Simulation summary

At the r²SCAN level, NiTaHf<sub>2</sub> (No. 123) shows a volume of 17.9 Å^3/atom.